BiAsO4 (bismuth arsenate) (space group No. 88) | DFT (LDA) (remark: without LO-TO splitting) | ω_max(Γ) 796 cm-1
MgRh5 (space group R32) | DFT (PBEsol) (remark: without LO-TO splitting) | ω_max(Γ) 335 cm-1
NbSc4Te4 (space group No. 12), using the Sc4SbTe4 cell parameters | PET-MAD-S 1.6 (machine-learned potential) (remark: without LO-TO splitting) | ω_max(Γ) 241 cm-1
AlGaAs2 (space group No. 25) | DFT (PBEsol) (remark: without LO-TO splitting) | ω_max(Γ) 368 cm-1
Ca2Co4B4ON (space group Cmmm), +1.2% uniaxial strain along [100] | DFT (PBEsol) (remark: without LO-TO splitting) | ω_max(Γ) 1205 cm-1
IrAgCuAl (space group F-43m), on the lattice of IrPdCuAl | PET-OMat-S (machine-learned potential) (remark: without LO-TO splitting) | ω_max(Γ) 294 cm-1
AlPS3Se (space group P1), +1.6% biaxial strain in the (001) plane | DFT (PBEsol) (remark: without LO-TO splitting) | ω_max(Γ) 533 cm-1
BaPb2F6 (space group Immm) | DFT (PBEsol) (remark: without LO-TO splitting) | ω_max(Γ) 311 cm-1
BiScO4 (space group No. 15) | DFT (PBEsol) (remark: without LO-TO splitting) | ω_max(Γ) 628 cm-1
Sc2SbBi (space group No. 194), under biaxial strain of +0.5% in the (0001) plane | DFT (r2SCAN) (remark: without LO-TO splitting) | ω_max(Γ) 252 cm-1
ZnAuAgSiSe4 (space group No. 82) | DFT (PBEsol) (remark: without LO-TO splitting) | ω_max(Γ) 389 cm-1
Ag3Sb (space group Pmmn), +1.5% biaxial strain in the (010) plane | DFT (PBEsol) (remark: without LO-TO splitting) | ω_max(Γ) 147 cm-1